Computed values

Crystal & Case & Method & Remark & Hf 4f7/2 core ionization energy (relative to the vacuum level of the surface with no adsorbate, calibrated using one experimental peak) [eV] \\
\hline
pristine (-111) facet of m-HfO2 & surface Hf atom (bonded to 6 O, and to Cl of the adsorbate; 1.3 Å below the adsorbate-free surface's top heavy atom; one of 4 alike) beside reacted SiCl4 (split into Cl3Si (on Hf and O) and Cl (on Hf)), coverage = 0.76/nm2 & PBEsol ΔSCF on r2SCAN+rVV10 geometries & its lab check passed, but had no case like this; its calibration, in a metal, may not carry over; other products may be lower; less sure for a transition metal in a compound & 21.35 \\